According to r²SCAN, a neutral Co vacancy (next to 4 Co, 2 Fe and 6 Ni) in Fe4Co3Ni3 (Pm) (40-atom cell, from the pure elements) (remark: doubtful: the cells may differ in a second way, such as a distortion that only some of them made, so their differences needn't come from the stated change) has an E_form of 1.09 eV.